Calculated properties

Calculations on tetragonal BaSr2AlO (space group No. 123) with r2SCAN+rVV10 yield a formation energy of -1.27 eV per atom.
Calculations on a neutral Ir vacancy (12-fold site) in CrIr2 (space group P-62m) (27-atom cell, Cr-rich) with MACE-MPA-0 (machine-learned potential) yield a formation energy of 1.77 eV.
Calculations on the (11-20) face of trigonal AuCu5Sn6 (space group No. 162) (film 10.8 angstroms in thickness) with DFT (r2SCAN) yield a surface energy of 0.82 J/m².
With WC, we obtain for the (1 1 0) face of cubic MgYNiCu (space group No. 216) (film 11.4 angstroms in thickness) a calculated band gap of 0.00 eV.
With mBEEF, we obtain for the (1 0 0) face of tetragonal HfNb2N (space group No. 129) (film 8.1 angstroms in thickness) a density of states within about 0.2 eV of the Fermi level of 0.764 states/eV per atom.
With vdW-DF-cx, we obtain for a (010) thin film of Li2PbO3 (with a thickness of about 14 Å) an electron affinity of 4.36 eV.
With hybrid DFT (HSE06), we obtain for tetragonal LaNiRuGe2 (space group No. 119) a density of states within about 0.2 eV of the Fermi level of 0.293 states/eV per atom.
Calculations on a neutral Al interstitial in monoclinic Ga3AlN2As2 (space group No. 8) (calculated in a cell of 32 atoms) with DFT (r2SCAN) yield a density of states within about 0.4 eV of the Fermi level of 0.118 states/eV per atom.
With PBEsol+D3(BJ), we obtain for monoclinic Li4SiGeS6 (space group No. 8) a volume of 18.8 Å³ per atom.
Calculations on substitutional W on the Mo site in MAX-phase Mo2GaC (on 1 of 16 sublattice sites) with MACE-MPA-0 (machine-learned potential) yield a substitution energy of 0.39 eV.
With DFT (PBEsol), we obtain for the (11-20) surface of RbTlS (space group P3m1) (4.3 Å film) an electron affinity of 1.80 eV.
Calculations on the (1 0 0) face of tetragonal IrCu3 (space group No. 129) (film 8.0 angstroms in thickness) with DFT (LDA) yield a density of states within about 0.2 eV of the Fermi level of 0.594 states/eV per atom.